Boltzmann equation in the hybrid HSE06 run on LaInO in P4/nmm, temperature: 300 finished: average phonon linewidth as a percentage of frequency at room temperature from a BTE calculation at the HSE06 level = 11.05 %
r²SCAN run on GdVO4 in I41/amd finished: phonon mean free path at 50% cumulative lattice thermal conductivity at room temperature (BTE, r2SCAN) = 38.3 nm, four-phonon scattering rate of heat-carrying phonons normalized to their total rate at room temperature (Boltzmann equation, r2SCAN functional) = 6.4 %
r²SCAN run on PdCu4 in P42/m, (122) slab finished: γ_surf = 1.53 J m-2
r²SCAN+rVV10 run on RbPSe3 in P3121 finished: density = 3.95 g/cm^3, energy above the convex hull of competing phases = -13 meV/atom, atomization energy per atom = 3.14 eV/atom
G0W0@r²SCAN run on Ti2Sn3 in Cmce finished: excited-electron lifetime at 2 eV from one-shot GW = 5.58 fs, inelastic mean free path (IMFP) of 2 eV electrons from G₀W₀ = 0.7 nm, inelastic mean free path (IMFP) of 5 eV electrons from G₀W₀ = 0.4 nm, G0W0 hole lifetime at 2 eV = 5.6 fs, inelastic scattering length of holes at 2 eV in the G0W0 approximation = 1.8 nm
Boltzmann equation in r²SCAN run on CuGeAsS in R3m finished: fractional contribution of intermode tunnelling to κph at room temperature from the phonon Boltzmann equation in r2SCAN = 0.55 %, mean phonon Γ/ω at room temperature (r2SCAN BTE) = 1.35 %
GGA-PBEsol run on Co2Ge in Pnma finished: density = 9.52 g/cm^3, energy above the convex hull of competing phases = 1 meV/atom, N(EF) = 0.99 per eV per atom [experiment: Co2Ge (hexagonal, P63/mmc): density = 8.91 g/cm³ (theoretical)]
Boltzmann equation in r²SCAN, with Al's mass set to 150 run on chalcopyrite CuAlS2, temperature: 300, mass of: Al, mass: 150.0 finished: wave-like tunneling fraction of the lattice thermal conductivity at room temperature from the Boltzmann transport equation in r2SCAN with the mass of one element altered = 1.00 %, four-phonon contribution to the total scattering rate of heat-carrying phonons at room temperature with one element's mass modified (BTE, r2SCAN) = 19.0 %, phonon mean free path at 50% cumulative lattice thermal conductivity at room temperature (BTE, r2SCAN, one element's mass changed) = 363.7 nm, a-axis lattice thermal conductivity κ_lat at room temperature with mass substitution on one element (r2SCAN, phonon BTE) = 12.66 W/mK, b-axis lattice thermal conductivity at room temperature (BTE, r2SCAN) with the atomic mass of one element changed = 12.66 W/mK, κL along c at room temperature (r2SCAN BTE, mass of one atomic species changed) = 14.07 W/mK
r²SCAN, for the best-conducting or the mean polarisation run on Ti4SiN2 in Cmcm (remark: above a zero of ε1 at 2.26 eV that is too damped to count) finished: lowest plasmon energy ħω_p (highest-conductivity or averaged polarization) = 15.93 eV
r²SCAN run on tusionite (MnSn(BO3)2), (10-17) slab finished: γ_surf = 1.00 J m-2
r²SCAN run on BaCu2SnS4 in P3121 finished: density = 4.58 g/cm^3, energy above the convex hull of competing phases = -14 meV/atom, atomization energy per atom = 4.07 eV/atom [experiment: BaCu2SnS4 (trigonal, P31): density = 4.616 g/cm³ (X-ray density from lattice parameters)]
r²SCAN run on Ca6GeO8 in Fm-3m finished: shear elastic modulus = 76 GPa, modulus of elasticity = 186 GPa